Computed values

Formula  Symmetry  Functional  ΔEf [eV/atom]
MgHg3S4  P3m1  DFT-r2SCAN  -0.6